Calculated properties

HISS + transition-state theory with a kT/h prefactor run on ordinary Zn–O bond in the vicinity of the interface of amorphous SiO2 on amorphous InGaZnO4, 0.6 Å into the amorphous SiO2 from interface 1, total charge 0, reaction: among the atoms of Zn-O + NH3, a step that breaks In-O, In-O, Zn-O, Zn-O, Zn-O, Si-N and N-H and forms In-O, Zn-N, Zn-O, Zn-N and O-H (remark: one path at one site in one model; a more direct path may be much lower; may include a change elsewhere in the stack; not checked against measurements) finished: base-10 logarithm of the zero-point-corrected forward rate in s⁻¹ at 125 °C = -38.4, base-10 logarithm of the zero-point-corrected forward rate in s⁻¹ at 400 °C = -17.2, log10 of the backward rate constant in s⁻¹, including ZPE correction, at 125 °C = -8.5, log10 of the backward rate constant in s⁻¹, including ZPE correction, at 400 °C = 0.5
r2SCAN ΔSCF on r2SCAN+rVV10 geometries run on surface-hydroxylated m-HfO2(-111) (2.3 OH_t and 2.3 OH_br per nm²), C atom (bonded to 2 H, C and Ga, and to Hf of the surface) of intact adsorbed GaEt3, surface concentration Γ = 0.76 nm⁻² (remark: its lab check passed, but had no case like this) finished: carbon 1s ionisation energy referred to the adsorbate-free surface's vacuum level after calibration against a single measured line = 288.29 eV
transition-state theory on r2SCAN+rVV10 run on amorphous SiO2 film surface with an areal OH density of 4.1/nm², Mo(CO)6 adsorbed on a full inhibitor layer of butyl(dimethylamino)dimethylsilane (bound by SiMe2(nBu)(NMe2) + H* → SiC6H15* + C2H7N; 2.1 per nm²), 1.45 nm² surface unit cell (remark: not checked against measurements; one patch of a glass that a learned potential made; the slab has a lower form; with estimated vibrations) finished: log10 of the molecular desorption rate constant in s⁻¹ at 150 °C = 12.2
HSE06 on r2SCAN geometries run on amorphous In-Ga-Zn oxide (In:Ga:Zn = 2:2:1), O atom (bonded to 1 In, 1 Ga and 1 Zn at 1.89 to 2.12 Å) (the lower in coupling of 2 such), defect-free, quenched sample 6 (remark: such values missed their lab check; a learned potential made the glass) finished: C_Q(¹⁷O) = 5.76 MHz